Simulation summary

According to r2SCAN+rVV10, NaCuTe2 [I-4m2] has a calculated band gap of 0.00 eV.

At the r²SCAN level, Ca2MgPd2 [Immm] shows a resistivity at 300 K of a square wire 8 nm wide in r2SCAN of 17.7 μΩ cm.

At the r2SCAN's bands fitted to HSE06's (with spin-orbit coupling) level, BaMgCdAs2 [P3m1] (temperature: 300, bands: hse06, carriers: electrons, doping: 19) shows a band gap of the bands used, in HSE06 with spin-orbit coupling of 1.17 eV.

At the r2SCAN+rVV10, for the best-conducting or the mean polarisation level, Hf3Hg2B4 [No. 164] shows an energy of the lowest plasmon for the best-conducting or the mean polarisation of 18.82 eV.

According to r²SCAN, Na2InO2F [No. 59] has a net magnetic moment of 0.00 μB/atom.

At the r²SCAN level, MnP-type platinum monogermanide shows a net magnetic moment of 0.00 μB/atom.

According to r2SCAN+rVV10, K2Cu2HfTe4 [No. 21] (remark: without LO-TO splitting) has a highest zone-center phonon frequency of 209 cm-1.

At the r²SCAN level, YRu2P2 [No. 139] shows a density of 7.54 g/cm³, an energy above competing phases of -26 meV/atom, a cohesive energy of 5.83 eV/atom and a states at Fermi level of 0.38 per eV per atom.

At the optB86b-vdW level, BaSnP [No. 129] shows a density of 4.98 g/cm³ and a states at Fermi level of 0.37 per eV per atom.

According to a thermal average over PBEsol's bands (fitted to HSE06's, with spin-orbit coupling), antifluorite sodium telluride has a holes' conductivity mass on HSE06's bands of 1.659 mₑ.

At the HSE level, ScSBr [No. 59] shows a calculated least direct gap of 3.19 eV.

At the r2SCAN+rVV10 level, Gd2SnS4 [No. 122] shows a net magnetic moment of 0.00 μB/atom.